First-principles data

Compound & Symmetry & Case & Method & Remark & Result \\
\hline
Al₃Cu₂ & P3̄m1 & Cᵢ defect, having pushed one Cu off its site & RPBE + defect scattering theory & not checked against measurements; less reliable, as a host atom has left its site & Δρ0,avg/c in the dilute limit 32.2 μΩ cm per at.% \\
CoSi2 & Fm-3m & added P atom, having taken the site of one Co, which it pushed off & RPBE + defect scattering theory & not checked against measurements; a host atom left its site as it relaxed; probably only metastable against splitting into two defects & residual resistivity per atomic percent in the dilute limit 13.9 μΩ cm per at.% \\